DFT results

Compound & Space group & System & Method & Frequency at the top of the magnon spectrum at 300 K [THz] & Magnon linewidth at the top of the spin-wave spectrum (300 K) [THz] & Néel point adopted for the spin-dynamics calculation [K] \\
\hline
BaTmFe$_{2}$O$_{5}$ (barium thulium iron oxide) & Pmma & couplings: orders-hse06, transition: Néel, kelvin: 300 & UppASD on a fit to orders in HSE06 & 15.9 & 1.4 & 581 \\